Computed values

r2SCAN+rVV10 run on unsupported (101) thin film of I41/amd anatase TiO₂ with a thickness of 4 metal-atom layers, p(2×1), 1 × (3 O → 2 N) per face per 39 Å² cell (remark: not checked against measurements) finished: surface stress along the cell's 7.55 Å edge (positive if tensile) = 2.58 N/m, surface stress perpendicular to the cell's 7.55 Å edge (positive if tensile) = 0.07 N/m, magnitude of the shear surface stress along the cell's 7.55 Å edge = 0.09 N/m
r²SCAN run on amorphous indium gallium zinc oxide with an atomic ratio of In:Ga:Zn = 1:1:2, O atom (bonded to 2 In and 1 Ga; to 2 In, 1 Ga and 1 Zn without the defect; 2.61 Å from the defect) at an O vacancy holding one H (charge -1; as H on metal; the missing O was bonded to 1 In, 1 Ga and 2 Zn; nearest metals In at 2.0 Å, Zn at 2.0 Å, Zn at 2.1 Å, Ga at 2.2 Å and Zn at 3.4 Å) (remark: not checked against measurements; a learned potential made the glass; metals trap two of the electrons, and in HSE06 such forms are almost never as stable as charge +1; without the cell's charged background, about 0.2 eV higher per unit of positive charge; with the core hole its sign may differ) finished: initial-state O 1s binding-energy shift (relative to its element's mean in the defect-free film) = -0.07 eV, initial-state O 1s binding-energy shift (relative to the same atom without the defect) = 0.09 eV
r²SCAN run on amorphous indium gallium zinc oxide with an atomic ratio of In:Ga:Zn = 3:2:1, In atom (bonded to 5 O; to 6 O without the defect; 2.77 Å from the defect) at an O vacancy holding one H (charge -1; as H on metal; the missing O was bonded to 2 In and 2 Ga; nearest metals Ga at 1.6 Å, In at 2.1 Å, Ga at 2.2 Å, In at 2.8 Å and Zn at 3.4 Å) (remark: not checked against measurements; a learned potential made the glass; it may ionize in a larger cell; metals trap two of the electrons, and in HSE06 such forms are almost never as stable as charge +1; without the cell's charged background, about 0.2 eV higher per unit of positive charge; with the core hole its sign may differ) finished: initial-state In 1s binding-energy shift (relative to its element's mean in the defect-free film) = -0.01 eV, initial-state In 1s binding-energy shift (relative to the same atom without the defect) = 0.01 eV
PBEsol ΔSCF on r2SCAN geometries run on monoclinic HfO2(001) between Ti3AlC(001) electrodes, Ti atom (bonded to 1 O at 2.15 Å, 1 C at 2.15 Å, 1 B at 2.23 Å and 2 Al at 2.78 to 2.88 Å; bonded to the added B; in the electrode's outer plane) at interstitial B (0.6 Å outside the electrode's outer plane) in a stack (remark: atoms' shifts narrowly missed their lab check; one small model of the interface; the stack's own moments are left out) finished: core-level Ti 2p3/2 binding energy (from the Fermi level, calibrated to one measured line) = 454.83 eV, core-level Ti 2p binding-energy shift (relative to the mean line inside the electrode without the defect) = 0.25 eV, initial-state part of the Ti 2p shift (relative to the mean line inside the electrode without the defect) = 0.29 eV, final-state (screening) part of the Ti 2p shift (relative to the mean line inside the electrode without the defect) = -0.04 eV
r2SCAN+rVV10//rev-vdW-DF2 run on reaction Rh(MeCp)(chd)* → Rh(MeCp)* + chd* on Rh(111) precovered with 5.7 NH per nm², 1.57 nm² cell, chd: 1,3-cyclohexadiene (remark: the same calculation in rev-vdW-DF2 missed its lab check on clean surfaces' barriers; DFT didn't follow the whole path; the slab's lower magnetic state isn't used; it binds differently on the clean surface; the clean surface's value is doubtful) finished: energy of the transition state less that on the clean surface, both relative to the gas = 1.16 eV
transition-state theory on RPBE//r2SCAN+rVV10 run on α-cristobalite SiO2(101) with 4.9 single silanols per nm², reaction O-SiHMe2* + H2O → O-SiMe2(OH)* + H2 (co-reactant's ligand exchange; following O-H* + SiH2Me2 → O-SiHMe2* + H2; the grafted Si is bonded to one O of the surface), 1.63 nm² cell (remark: r2SCAN+rVV10 missed its lab check on barriers) finished: log10 of the rate of crossing the barrier in s⁻¹ (from the gas at 1 Torr, per free site, 100 °C) = -17.6, log10 of the rate of crossing the barrier in s⁻¹ (from the gas at 1 Torr, per free site, 200 °C) = -13.9, log10 of the rate of crossing the barrier in s⁻¹ (from the gas at 1 Torr, per free site, 300 °C) = -11.5, log10 of the rate of crossing the barrier in s⁻¹ (from the gas at 1 Torr, per free site, 400 °C) = -9.8, log10 of the rate constant of crossing the barrier in s⁻¹ (from the adsorbed state, 100 °C) = -10.2, log10 of the rate constant of crossing the barrier in s⁻¹ (from the adsorbed state, 200 °C) = -6.0
r2SCAN on HSE06 geometries run on wurtzite GaN (P63mc), As on N's site next to Mg on Ga's site, charge 0, spin 1/2, about C3v symmetry, nucleus: Mg with 4 N at 1.99 to 2.46 Å and 1 As at 2.52 Å, part of the defect, 2.52 Å from the atom with the most spin (remark: the isotropic part lacks core polarization) finished: isotropic ²⁵Mg hyperfine coupling a = 4.38 MHz, axial ²⁵Mg hyperfine coupling b (A∥ = a + 2b) = -1.52 MHz
PBEsol on r2SCAN geometries run on RuAl (#221), Zr diffusion via vacancies, from substitutional Zr on the Ru sublattice plus an Ru vacancy, the most stable pair having Zr on an Al site (remark: not checked against measurements; an upper bound; activation energies built on it missed their lab check) finished: migration barrier (in all three dimensions) = 2.61 eV, top of the highest hop in which the guest moves (above the lowest guest-vacancy pair) = 1.57 eV
HSE run on hydrogen interstitial near the interface between orthorhombic HfO₂(100) and amorphous SiO₂, depth of 2.8 Å in amorphous SiO₂ from interface 2, 1 O neighbor(s) in charge state +1, 1 Hf and 1 Si neighbor(s) in charge state -1 (remark: one site in one model; its depth differs with its charge; this method missed its lab check; includes rebonding) finished: mass-weighted displacement ΔQ between the charge states (+1/-1) = 6.9 amu^½ Å
r2SCAN+rVV10 run on AlN in the flat-layer P6_3/mmc-type hexagonal structure (planarity imposed), with Mg on 16.7% and Ti on 16.7% of cation sites, epitaxially strained to the (0001) plane of the wurtzite phase at +1% biaxial strain, single Al₃₂Mg₈Ti₈N₄₈ SQS finished: volume per cation site = 19.55 Å³, c/a ratio = 1.355, mean in-plane stress (positive if tensile) = -22.9 GPa
LAK on r2SCAN geometries run on reduced-density amorphous InGaZnO₄ (ρ = 4.75 g cm⁻³), Zn atom (neighbours O at 1.91, 1.94, 2.02 and 2.12 Å; nearest metal Ga at 2.81 Å; 6.9 Å from the defect) at an O vacancy holding one H (charge 0; as H on metal; the missing O was bonded to 1 Ga and 2 Zn; nearest metals Ga at 1.7 Å, Zn at 2.8 Å, Zn at 2.8 Å, In at 3.0 Å and In at 3.6 Å) (remark: not checked against measurements; a learned potential made the glass; the isotropic part lacks core polarization; this form is never the stable one in HSE06) finished: isotropic ⁶⁷Zn hyperfine coupling = 17.6 MHz, principal ⁶⁷Zn hyperfine value (smallest in size) = 16.0 MHz, principal ⁶⁷Zn hyperfine value (middle in size) = 16.9 MHz, principal ⁶⁷Zn hyperfine value (largest in size) = 19.8 MHz
r²SCAN run on H interstitial adjacent to the In-terminated InP(001)/Al₂O₃ interface, 6.1 Å into the InP from interface 2, the lower cation-terminated (001) face of InP against Al2O3, bonded to 1 P at charge +1, bonded to 1 In at charge -1, Fermi level at the VBM of InP, against H2 molecules (remark: one site in one model; not checked against measurements) finished: formation energy (charge +1) = 0.34 eV, formation energy (charge 0) = 1.55 eV